We ran r2SCAN+rVV10 on a surface Al atom (bonded to 5 O, and to Cl of the adsorbate; level with the adsorbate-free surface's top heavy atom) beside reacted SiMe3Cl (split into C3H9Si (on O) and Cl (on Al)) on bare α-Al2O3(1-102) (coverage 0.82 per nm²) (remark: other products may be lower) and found that its shortest bond length Al-O is 1.81 Å, its longest bond length Al-O is 2.23 Å and its bond length Al-Cl (to the adsorbate) is 2.20 Å.